Q: What does DFT (PBEsol) give for hexagonal CrGe2 (P6_222, no. 180) (constrained to the CrSi2 lattice)?
A: The computed smallest valence-to-conduction band gap at the same k-point is 0.405 eV.

Q: What does PBEsol+SOC give for tetragonal UPSe (P4/nmm, no. 129) (uniaxially strained by +1.6% along [001])?
A: The electronic DOS in a window of about ±0.2 eV centered on the Fermi energy is 1.597 states/eV per atom, the largest on-site spin moment is 1.515 μ_B and the highest atom-resolved orbital moment mL in absolute value is 2.029 μ_B.
Measurements on unstrained UPSe (ZrSiS type, P4/nmm) find an ordered moment of 1.4 μB (for U).